Computed values

With DFT-PBEsol, we obtain for Y2GaAl (space group P4/mmm) a density of states within about 0.2 eV of the Fermi level of 0.377 states/eV per atom, a mean Fermi velocity of 4.891 10⁵ m/s, a shear modulus (Hill average) of 35.40 GPa, a Young's modulus (Hill average) of 90.95 GPa, an elastic constant C11 of 90.49 GPa and an elastic constant C12 of 60.27 GPa.

With MGGAC, we obtain for AcBrFeO6 (space group P312, No. 149) a density of states within about 0.2 eV of the Fermi level of 0.434 states/eV per atom, a spin polarisation near the Fermi level of -0.10 % and a largest spin moment on one atom of 2.814 μB.